DFT results

compound; space group; system; functional; remark; result
CuC2N2S2; -; Li substituting for Cu in a sheet, 1 in 5; r²SCAN; -; density of states within about 0.4 eV of the Fermi level 0.257 states/eV per atom
trigonal PdNi₂; P3̄m1; neutral v(Pd) center, Ni-rich limit, 27-atom supercell; LDA; doubtful: it includes the strain energy of another functional's geometry; formation energy 2.17 eV